Computed values

crystal; space group; theory; result
C4H9CdCl3N2O; P21/c; HSE06; calculated Eg 5.42 eV
NiFeGaO4; P4_122; r²SCAN+U; magnetic moment 0.00 μ_B/atom
CaScO(BO3); Pnma; r2SCAN; "electron effective mass along the b axis 1.4 m0; electron mass parallel to the c-axis 7.7 m0; electron effective mass me* along the a direction 11 m0"
Cu4AgAu; F-43m; r2SCAN; "color coordinate L* 85; a* (CIELAB colour) -4; CIELAB b* 3; C* 5"